Computed values

At the DFT-r2SCAN level, gold-197 Mössbauer spectra of Ca₂Au₄Zn₅ (Fmmm, #69) shows a Mössbauer quadrupole splitting of gold of -1.55 mm/s, a Vzz at the Au nucleus of -14.6 ×10²¹ V/m² and a quadrupole asymmetry parameter for gold of 0.19. According to r2SCAN+rVV10 and r2SCAN, palladium(II) selenite (P2₁/m, #11) has an electron-polaron mass m_pol of 3.4 m0. At the DFT-r2SCAN level, BaCaRh2N2 (P-4m2) shows an energy of the lowest plasmon mode of 20.22 eV and a light transmittance τv of a 10 nm layer of 50 %. According to DFT-r2SCAN, Hf4Co (I4/m) has a TMF of 296 K, a Weiss constant θ of 296 K and a magnon band width of 162 meV.